{"compound": "Sr₂AgAs", "space_group": "Amm2, no. 38", "method": "r2SCAN+rVV10", "field gradient Vzz (Ag) [×10²¹ V/m²]": 14.9, "field gradient's asymmetry (Ag)": 0.24, "field gradient Vzz (As) [×10²¹ V/m²]": -8.82, "field gradient's asymmetry (As)": 0.07, "quadrupole coupling size (As) [MHz]": 66.3, "highest NQR line (As) [MHz]": 33.2}
{"compound": "YPt₂Ag", "space_group": "I4/mmm, no. 139", "method": "r2SCAN", "resistivity times mean free path along worst axis [×10⁻¹⁶ Ω m²]": 16.9}
{"compound": "Ca₂NiAs₂", "space_group": "C2/m, no. 12", "method": "r2SCAN", "mean Bader basin volume (Ca) [Å³]": 14.2, "mean Bader basin volume (Ni) [Å³]": 18.1, "mean Bader basin volume (As) [Å³]": 30.5}
{"compound": "Y5IrCu4", "space_group": "P4/mmm", "method": "r2SCAN", "electrons per atom (filled shells, Y 4d)": 2.2, "band centre from the Fermi level (filled shells, Y 4d) [eV]": -2.17, "electrons per atom (filled shells, Ir 5d)": 8.0, "band centre from the Fermi level (filled shells, Ir 5d) [eV]": -2.56, "electrons per atom (filled shells, Cu 3d)": 9.7, "band centre from the Fermi level (filled shells, Cu 3d) [eV]": -3.16}